Calculated properties

When Y2ScInN4 (space group Pmmm) is calculated with MACE-MPA-0 (machine-learned potential), the shear modulus (Hill average) is 110.3 GPa, the Young's modulus (Hill average) is 269.0 GPa, the Poisson's ratio (Hill average) is 0.219, the longitudinal speed of sound in a polycrystal is 7.149 km/s, the transverse speed of sound in a polycrystal is 4.289 km/s and the elastic Debye temperature is 591.5 K.

When Ta2GaSi (space group R3m) is calculated with r2SCAN, the lowest optical phonon at the zone centre (negative if imaginary) is 128.0 cm⁻¹.

We ran r2SCAN on CaSc2TiO6 (space group R-3) (at the lattice parameters of CaSc2HfO6) and found that its mean distance to the nearest neighbour is 2.070 Å and its mean distance from the Ti site to its 6 nearest neighbours is 2.014 Å.

We ran evGW0@PBEsol on LaPbSbO6 (space group P312) (at 20 gigapascals) and found that its calculated smallest direct gap is 4.478 eV.